Crystal & Symmetry & System & Theory & Remark & Result & measured \\
\hline
(1 1 0)-oriented InSb surface & - & 9.2 Å slab & DFT-PBEsol & - & ionization energy 4.6 eV & ionisation energy 4.77 eV (single crystal, (110) face, photoelectric threshold) \\
zinc-blende ZnS & F$\bar{4}$3m & neutral Zn-site vacancy, 32-atom host supercell & DFT-PBE & doubtful: the moment doesn't fit the electron count, so bands are partly filled on this k-mesh & net spin moment of the cell 0.889 μB; largest spin moment on one atom 0.091 μB & - \\
Fe$_{2}$Ni$_{2}$AuCu & Pm & neutral Au-site vacancy, 36-atom supercell, referenced to the pure elements & DFT-PBE & - & defect formation energy 0.8 eV & - \\
GaBP$_{2}$ & P3m1 & - & DFT-PBEsol & without LO-TO splitting & top optical phonon 707 cm-1 & - \\
Y3Fe2 & P63/m & - & DFT-PBEsol & doubtful & density 5.927 g/cm³; lattice constant a 7.690 Å & - \\
ordered LiCl$_{0.75}$Br$_{0.25}$ & Cmmm & Te substituting for Br, sublattice concentration 1/4 & DFT-PBE & - & lattice constant a 7.545 Å; lattice constant b 10.67 Å; lattice constant c 3.654 Å; mean distance from the doped site to its 6 nearest neighbours 2.795 Å; change in volume per atom 2.201 % & - \\
Ba6SiGeO10 & I-42m & - & DFT-PBE & doubtful & hole mass (harmonic mean over directions) 1.132 m_e & - \\
Y2C2IBr & - & P substituting for Br in a sheet, 1 in 4 & DFT-PBE & - & substitution energy 3.1 eV & - \\
Ir$_{4}$Pt$_{2}$NiPdSi$_{8}$ & Cm & - & PET-OMat-S (machine-learned potential) & - & energy of formation -0.7 eV/atom & - \\
MoSi2-type Ti$_{2}$Zn & - & neutral Zn-site vacancy, 27-atom host supercell & DFT (LDA) & - & density of states within about 0.4 eV of the Fermi level 0.963 states/eV per atom & - \\
(11$\bar{2}$0)-oriented ordered PbS$_{0.5}$Se$_{0.5}$ surface & R3m & 8.4 Å slab & DFT (LDA) & - & mean distance to the nearest neighbour 2.743 Å; distance between the film's outermost nuclei 6.242 Å; shortest distance between two atoms 2.711 Å & - \\
Ta$_{4}$Nb$_{4}$C$_{5}$P$_{3}$ & Cm & - & DFT-PBE & - & density of states within about 0.4 eV of the Fermi level 0.656 states/eV per atom; energy of mixing from TaNbP2 and TaNbC2 in the Pmm2 structure 197.2 meV/atom & - \\